First-principles data

At the HSE06 level, a rhenium substitutional on zirconium (Re_{Zr}) in t-ZrO2 (Δμi = 0 for all elements, relative to the elemental phases) (remark: a hybrid suits this metal reservoir poorly; not checked against measurements) shows an energy of formation for net charge -1 with the electron chemical potential at the VBM of 12.88 eV. At the r²SCAN+rVV10 with HSE06 band edges level, chromium at an interstitial site (Cr_{i}) in 3R-MoS2 (under the most favourable growth conditions for the dopant, Δμ_Cr = -0.43 eV relative to the elemental phase) (remark: a lower state may be missing; not checked against measurements) shows an energy of formation for net charge +2 with the electron chemical potential at the VBM of 0.34 eV, an energy of formation for net charge +1 with the electron chemical potential at the VBM of 0.58 eV, an energy of formation for net charge 0 with the electron chemical potential at the VBM of 1.99 eV and a ΔHf (EF = E_VBM + Eg/2) of 1.29 eV. At the r²SCAN+rVV10 with HSE06 band edges + a hydrogenic model with r²SCAN's band mass level, a bismuth substitutional on tellurium (Bi_{Te}) in 2H-MoTe2 (best-case growth conditions for incorporation, μ_Bi = -0.14 eV and μ_Te = -0.35 eV with the elemental standard states as zero) (remark: not checked against measurements) shows an energy of formation for net charge 0 with the electron chemical potential at the VBM of 1.59 eV. According to HSE06, tungsten at an interstitial site (W_{i}) in HfZrO4 (hafnium zirconium oxide) in Cmmm (Δμi = 0 for all elements, relative to the elemental phases) (remark: a lower state may be missing; an unsure finite-size correction; a hybrid suits this metal reservoir poorly; not checked against measurements) has an energy of formation for net charge +6 with the electron chemical potential at the VBM of -12.95 eV. According to r²SCAN with HSE06 band edges, arsenic at an interstitial site (As_{i}) in ScAl7N8 (scandium aluminum nitride) in Cm (ordered alloy, at the chemical-potential limit that minimizes the defect formation energy, μ_As = 0 eV referenced to the element) (remark: a lower state may be missing; not checked against measurements) has an energy of formation for net charge +2 with the electron chemical potential at the VBM of 3.25 eV, an energy of formation for net charge +1 with the electron chemical potential at the VBM of 4.83 eV, an energy of formation for net charge 0 with the electron chemical potential at the VBM of 7.20 eV, an energy of formation for net charge -1 with the electron chemical potential at the VBM of 10.84 eV and a ΔHf (EF = E_VBM + Eg/2) of 7.20 eV. According to r²SCAN with HSE06 band edges, a manganese substitutional on gallium (Mn_{Ga}) in monoclinic Ga2O3 (4i Wyckoff site, 6 O neighbours, mean distance 2.00 Å, most favourable growth conditions, Δμ_Mn = -2.46 eV and Δμ_Ga = -2.34 eV relative to the elemental phases) (remark: not checked against measurements) has an energy of formation for net charge +1 with the electron chemical potential at the VBM of -2.39 eV, an energy of formation for net charge 0 with the electron chemical potential at the VBM of 0.30 eV, an energy of formation for net charge -1 with the electron chemical potential at the VBM of 3.99 eV and a ΔHf (EF = E_VBM + Eg/2) of -0.29 eV. At the HSE06 level, P on O's site in alpha-Al2O3 in R-3c (with the pure elements as reservoirs) (remark: an unsure finite-size correction; not checked against measurements) shows an energy of formation for net charge +7 with the electron chemical potential at the VBM of -6.57 eV. At the r²SCAN with HSE06 band edges level, interstitial Li in HfO2 in P42/nmc (in the growth that favours it most, with chemical potentials relative to the elements of -0.6 eV for Li) (remark: a lower state may be missing; not checked against measurements) shows an energy of formation for net charge +1 with the electron chemical potential at the VBM of -3.10 eV and a ΔHf (EF = E_VBM + Eg/2) of 0.09 eV. According to HSE06, a tungsten substitutional on carbon (W_{C}) in 4H-SiC in P6_3mc (at the 2b position with 4 silicon neighbors averaging 1.88 Å away, atoms exchanged with the elements in their pure form) (remark: a hybrid suits this metal reservoir poorly; not checked against measurements) has an energy of formation for net charge -1 with the electron chemical potential at the VBM of 12.19 eV. According to r²SCAN with HSE06 band edges, a niobium substitutional on silicon (Nb_{Si}) in beta-Si3N4 (best-case growth conditions for incorporation, μ_Nb = -1.63 eV and μ_Si = -1.6 eV with the elemental standard states as zero) (remark: an unsure finite-size correction; not checked against measurements) has an energy of formation for net charge -4 with the electron chemical potential at the VBM of 22.70 eV and an energy of formation for net charge -5 with the electron chemical potential at the VBM of 28.84 eV. According to r²SCAN+rVV10 with HSE06 band edges, nickel at an interstitial site (Ni_{i}) in hexagonal BN (under the most favourable growth conditions for the dopant, Δμ_Ni = 0 eV relative to the elemental phase) (remark: a lower state may be missing; an unsure finite-size correction; not checked against measurements) has an energy of formation for net charge +2 with the electron chemical potential at the VBM of -0.14 eV. According to r²SCAN with HSE06 band edges, tantalum at an interstitial site (Ta_{i}) in FeSi-type RuSi (under the most favourable growth conditions for the dopant, Δμ_Ta = -0.8 eV relative to the elemental phase) (remark: an unsure finite-size correction; not converged with the cell's size; a lower state may be missing; the guest may have taken a host atom's site; not checked against measurements) has an energy of formation for net charge +3 with the electron chemical potential at the VBM of 5.23 eV and a ΔHf (EF = E_VBM + Eg/2) of 6.34 eV.